Simulation summary

1. GeAl₂O₄ (#40): DFT (PBEsol) shear sound speed (polycrystalline) 3.039 km s⁻¹, ΘD (elastic) 419.9 K
2. BaHfN₂ (#129): DFT-LDA atomic volume 17.2 Å³/atom
3. InGaN2 (P3m1), at 3 GPa: GFN1-xTB (tight binding) atomic volume 14.5 Å³/atom
4. Hf₃S₂Se₂Te₂ (#156), -2.25% (0001) biaxial strain: r2SCAN+D3(BJ) lattice parameter a 3.690 Å, c 19.19 Å, ρ_calc 7.433 g/cm^3, average nearest-neighbour interatomic distance 2.641 Å, minimum distance from S to its nearest neighbors 2.517 Å, maximum distance from S to its first-shell neighbors 2.544 Å